| compound | symmetry | functional | atomic volume [Å³ per atom] |
|---|---|---|---|
| KNaIn₂IBr₃ | Pm | PBEsol | 34.3 |